When chair graphane (CH) is calculated with r²SCAN+rVV10, the volumetric mass density is 1.70 g/cc and the E_coh is 5.14 eV/atom. We ran r2SCAN meta-GGA on monoclinic TaLi₅O₅ in C2/m and found that its volumetric mass density is 4.61 g/cc, its decomposition energy (negative if stable) is 4 meV per atom and its E_coh is 5.26 eV/atom. When orthorhombic GaHgAsS in Pmn2₁ is calculated with r²SCAN+rVV10, the volumetric mass density is 6.58 g/cc and the E_coh is 2.84 eV/atom. In the lab, VO(SO4) (P4/n) shows a density of 3.36 g/cm³ (α, powder, X-ray density). We ran r²SCAN+U on α-vanadyl sulfate and found that its volumetric mass density is 3.40 g/cc. We ran r²SCAN+U+rVV10 on tetragonal CuBF₅ in P4/n and found that its volumetric mass density is 3.82 g/cc and its decomposition energy (negative if stable) is -37 meV per atom. Experimentally, Hg (solid, R-3m) has a density of 14.193 g/cm³ (234.35 K) and a cohesive energy of 0.65 eV per atom (heat of sublimation to atoms). We ran r2SCAN meta-GGA on bcc mercury and found that its volumetric mass density is 12.33 g/cc, its decomposition energy (negative if stable) is -7 meV per atom, its E_coh is 0.47 eV/atom and its N(E_F) is 0.19 per eV per atom. We ran r²SCAN+rVV10 on LiInSi in P63mc and found that its volumetric mass density is 4.20 g/cc, its decomposition energy (negative if stable) is 85 meV per atom and its E_coh is 3.18 eV/atom. Experiment gives BaSO4 (Pnma) a density of 4.48 g/cm³ (298 K) and a cohesive energy of 2929 kJ/mol (298.15 K, enthalpy of atomisation at 298 K). We ran r2SCAN meta-GGA on baryte (barium sulfate) and found that its volumetric mass density is 4.45 g/cc, its decomposition energy (negative if stable) is -156 meV per atom and its E_coh is 5.15 eV/atom.